Calculations on La2FeIr4P3 [P-4m2, No. 115] with DFT-r2SCAN yield an EFG asymmetry parameter η at the La site of 0.23.

With DFT-r2SCAN, we obtain for WPd4Au [Pmmm, No. 47] an EFG asymmetry parameter η at the W site of 0.83, an electric field gradient Vzz at Au of 2.91 ×10²¹ V/m², an EFG asymmetry parameter η at the Au site of 0.15, an absolute value of eQV_zz/h at the gold nucleus of 38.5 MHz and a position of the highest-frequency peak in the gold NQR spectrum of 19.3 MHz.

Calculations on MnFe2Ir [P4/mmm] with DFT-r2SCAN yield an EFG asymmetry parameter η at the Fe site of 0.27.

With DFT-r2SCAN, we obtain for Cs4NaHg3F12 [Im-3m, No. 229] an EFG asymmetry parameter η at the Hg site of 0.00, an absolute value of eQV_zz/h at the mercury nucleus of 99.0 MHz and a position of the highest-frequency peak in the mercury NQR spectrum of 49.5 MHz.